DFT (r2SCAN) predicts that Nb2CAs MAX phase (under biaxial strain of +2.4% in the (0001) plane, other dimensions fixed) has a mean nearest-neighbour (NN) spacing of 2.379 Å, a shortest As–neighbor distance in the first coordination shell of 2.715 Å and a longest As–neighbour distance in the first coordination sphere of 2.715 Å.